LaY2In6 [P6/mmm] | PET-OMAD-S (machine-learned potential) (remark: without LO-TO splitting) | highest phonon wavenumber at q = 0 (without LO–TO splitting) 174 cm^-1
Ca2RuSi2 [C2/m] | DFT (PBEsol) (remark: without LO-TO splitting) | highest phonon wavenumber at q = 0 (without LO–TO splitting) 364 cm^-1
PdCu5Zn6 [Cmmm] | PET-MAD-S 1.6 (machine-learned potential) (remark: without LO-TO splitting) | highest phonon wavenumber at q = 0 (without LO–TO splitting) 217 cm^-1
Li2ReBr6 [P-31m] | rVV10 (remark: not the ground state; without LO-TO splitting) | highest phonon wavenumber at q = 0 (without LO–TO splitting) 262 cm^-1
ordered Hf0.5Zr0.5N [P6_3/mmc] | DFT (PBEsol) (remark: without LO-TO splitting) | highest phonon wavenumber at q = 0 (without LO–TO splitting) 586 cm^-1
Ca2Ag [I4/mcm] | PET-OMAD-S (machine-learned potential) (remark: without LO-TO splitting) | highest phonon wavenumber at q = 0 (without LO–TO splitting) 179 cm^-1
CoPt2Ni [I4/mmm] | PET-OMat-S (machine-learned potential) (remark: without LO-TO splitting) | highest phonon wavenumber at q = 0 (without LO–TO splitting) 224 cm^-1
Zr4PtCu [P4/mmm] | DFT (PBEsol) (remark: without LO-TO splitting) | highest phonon wavenumber at q = 0 (without LO–TO splitting) 227 cm^-1
HfSnPtSe6 [Cm] | MACE-MPA-0+D3(BJ) (machine-learned potential) (remark: without LO-TO splitting) | highest phonon wavenumber at q = 0 (without LO–TO splitting) 212 cm^-1
TaNb2O6 [P4_2/mnm] | SevenNet-0 (machine-learned potential) (remark: without LO-TO splitting) | highest phonon wavenumber at q = 0 (without LO–TO splitting) 702 cm^-1
Ca3Zn2Si4 [C2/m] | DFT (PBEsol) (remark: without LO-TO splitting) | highest phonon wavenumber at q = 0 (without LO–TO splitting) 424 cm^-1
Cu2FeAlO4 [P-3m1] | rigid-ion Morse (force field) (remark: without LO-TO splitting) | highest phonon wavenumber at q = 0 (without LO–TO splitting) 954 cm^-1
IrCo2Ni [P-6m2] | PET-OMat-S (machine-learned potential) (remark: without LO-TO splitting) | highest phonon wavenumber at q = 0 (without LO–TO splitting) 275 cm^-1
YNi4ZnSn2 [R-3m] | DFT (PBEsol) (remark: without LO-TO splitting) | highest phonon wavenumber at q = 0 (without LO–TO splitting) 252 cm^-1
Sc5Ir4Pd [P4/mmm] | PET-OMAD-S (machine-learned potential) (remark: without LO-TO splitting) | highest phonon wavenumber at q = 0 (without LO–TO splitting) 329 cm^-1
Fe2Co3Ga [P-3m1] | DFT (PBEsol) (remark: without LO-TO splitting) | highest phonon wavenumber at q = 0 (without LO–TO splitting) 284 cm^-1